According to r²SCAN, Ca4Sn5Ge2 (P2/m) has an electronic DOS at the Fermi energy of 0.36 per eV per atom.
According to r²SCAN, Mn4AuAlC2 (P-6m2) has an electronic DOS at the Fermi energy of 0.16 per eV per atom.